rhombohedral ordered Hf0.25Zr0.25Ti0.5N in R3m / AM05 / density of states within about 0.2 eV of the Fermi level 0.349 states/eV per atom
trigonal ordered In0.5Ga0.5As0.5Sb0.5 in P3m1, -3.6% biaxial (0001) strain at constant perpendicular cell length / PBE / density of states within about 0.2 eV of the Fermi level 0.147 states/eV per atom / energy relative to the unstrained cell 27.47 meV/atom / mean in-plane stress, positive in tension -4.274 GPa
trigonal Hf4Al2CN in P-3m1 / MS2 / density of states within about 0.2 eV of the Fermi level 0.324 states/eV per atom
trigonal NbS2 in P-3m1 / PBE+D3(BJ) / density of states within about 0.2 eV of the Fermi level 0.541 states/eV per atom / mean Fermi velocity 4.849 10⁵ m/s / shear modulus (Hill average) 41.67 GPa / Young's modulus (Hill average) 99.02 GPa / elastic constant C11 175.5 GPa / elastic constant C12 33.13 GPa
ZrTaNb2N4 in P4/mmm, on the lattice of TiTaNb2N4 / PBE / density of states within about 0.2 eV of the Fermi level 0.413 states/eV per atom
trigonal Pt2Pd3Ge2Si3 in P3m1 / WC / density of states within about 0.2 eV of the Fermi level 0.401 states/eV per atom
Cu3Au-type Pt3In / r2SCAN / density of states within about 0.2 eV of the Fermi level 0.711 states/eV per atom / mean Fermi velocity 4.199 10⁵ m/s / shear modulus (Hill average) 70.59 GPa / Young's modulus (Hill average) 191.3 GPa / elastic constant C11 286.2 GPa / elastic constant C12 186.1 GPa
NbZrO4 in P-4m2 / r2SCAN / density of states within about 0.2 eV of the Fermi level 0.648 states/eV per atom
hexagonal ThGa2 in P6/mmm, biaxial ε∥ = -0.75%, (0001) plane / PBEsol / density of states within about 0.2 eV of the Fermi level 0.250 states/eV per atom / mean Fermi velocity 4.750 10⁵ m/s / energy relative to the unstrained cell 1.428 meV/atom / mean in-plane stress, positive in tension -1.439 GPa
cubic Sc3TiN4 in Pm-3m, in the YSc3N4 lattice / PBE / density of states within about 0.2 eV of the Fermi level 0.204 states/eV per atom / shear modulus (Hill average) 115.2 GPa / Young's modulus (Hill average) 263.6 GPa / elastic constant C11 225.2 GPa / elastic constant C12 72.50 GPa / elastic constant C44 151.8 GPa
trigonal CoNiTe2 in P-3m1, under uniaxial strain of -1% in the [0001] direction / PBEsol / density of states within about 0.2 eV of the Fermi level 0.792 states/eV per atom / mean Fermi velocity 3.376 10⁵ m/s / energy relative to the unstrained cell 0.828 meV/atom / uniaxial stress, positive in tension -1.444 GPa
tetragonal CrMnSe2 in P4/mmm / PBE / density of states within about 0.2 eV of the Fermi level 0.470 states/eV per atom / mean Fermi velocity 5.515 10⁵ m/s / spin polarisation near the Fermi level 38.08 % / largest spin moment on one atom 4.204 μB
orthorhombic ordered Hf0.5Ti0.5N in Pmmn, biaxial ε∥ = -1.5%, (001) plane / PBEsol / density of states within about 0.2 eV of the Fermi level 0.355 states/eV per atom
hexagonal Pd6AlBBi in P-6, under uniaxial strain of -2.4% in the [0001] direction / r2SCAN / density of states within about 0.2 eV of the Fermi level 0.297 states/eV per atom / energy relative to the unstrained cell 3.303 meV/atom / uniaxial stress, positive in tension -3.081 GPa
tetragonal Fe2CoPd in P4/mmm / PBE / density of states within about 0.2 eV of the Fermi level 0.724 states/eV per atom / mean Fermi velocity 3.235 10⁵ m/s / spin polarisation near the Fermi level -58.68 % / largest spin moment on one atom 2.874 μB
Ni2Ge in P63/mmc, on the lattice of Ni2Si / PBEsol (remark: doubtful: the average over energy may be far from the value at the Fermi level itself, and can even change the other way) / density of states within about 0.2 eV of the Fermi level 0.547 states/eV per atom